formula & symmetry & case & theory & remark & result \\
\hline
Ca2Fe2Pb2C & C2/m & -1.5% biaxial strain in the (001) plane & PET-OMAD-S (machine-learned potential) & - & ΔE vs. the undeformed cell 1.822 meV per atom; mean in-plane stress (negative in compression) -0.954 GPa \\
C₆H₂B₂Cl₂Se₄ & No. 2 & (001) plane strained biaxially by -2% & rVV10 & - & ΔE vs. the undeformed cell 0.563 meV per atom; mean in-plane stress (negative in compression) -0.248 GPa \\
RePd₅ & No. 65 & (001) plane strained biaxially by +2.4% & PET-OMat-S (machine-learned potential) & - & ΔE vs. the undeformed cell 11.69 meV per atom; mean in-plane stress (negative in compression) 4.908 GPa \\
TiCoPtAl & No. 216 & +1.2% [001] uniaxial strain & PET-OMat-S (machine-learned potential) & - & ΔE vs. the undeformed cell 0.655 meV per atom; uniaxial stress (+ tensile, − compressive) 1.082 GPa \\
cubic perovskite BaVO₃ & - & +3% [111] uniaxial strain & MACE-MPA-0 (machine-learned potential) & - & ΔE vs. the undeformed cell 8.468 meV per atom; uniaxial stress (+ tensile, − compressive) 6.860 GPa \\
InGaAl2P2SbAs & Cm & -1% biaxial strain in the (010) plane & GFN1-xTB (tight binding) & - & ΔE vs. the undeformed cell 1.685 meV per atom; mean in-plane stress (negative in compression) -1.172 GPa \\
TiSiGe & No. 43 & +2% [100] uniaxial strain & LDA & doubtful & ΔE vs. the undeformed cell 4.084 meV per atom \\
Hf6CrSn2 & P-62m & +3.6% biaxial strain in the (10-10) plane, other dimensions held & MACE-MPA-0 (machine-learned potential) & - & ΔE vs. the undeformed cell 35.22 meV per atom; mean in-plane stress (negative in compression) 6.911 GPa \\
Sr2Cu2O5 & Pbam & -3% uniaxial strain along [001] & HSE06 & - & ΔE vs. the undeformed cell 7.559 meV per atom; uniaxial stress (+ tensile, − compressive) -6.703 GPa \\
CrOCl & - & sheet, uniaxial strain εyy = +0.5%, y in-plane and ⊥ shortest lattice vector & PET-OMat-S (machine-learned potential) & - & ΔE vs. the undeformed cell 0.282 meV per atom; uniaxial membrane stress (negative in compression) 0.814 N/m \\
InN & - & (0001) plane strained biaxially by +2.25% & GFN1-xTB (tight binding) & - & ΔE vs. the undeformed cell 7.083 meV per atom; mean in-plane stress (negative in compression) 2.829 GPa \\
Mg2SnSiN4 & I-4 & +2% uniaxial strain along [001] & MACE-MPA-0 (machine-learned potential) & - & ΔE vs. the undeformed cell 1.671 meV per atom; uniaxial stress (+ tensile, − compressive) 2.146 GPa \\